DFT results

With PBE+D3(BJ), we obtain for trigonal ordered Sn0.5Ge0.5S0.5Se1.5 (P3m1, No. 156) a volume of 23.1 Å³/atom.